DFT results

According to PBE+D3(BJ), the (11-20) surface of CaCd2As2 (P-3m1) (8.9 Å film) has an EA of 3.87 eV.

According to DFT-PBEsol, the (11-20) surface of ordered Ga0.4Al0.6Sb (Cm) (8.7 Å film) has an EA of 4.17 eV.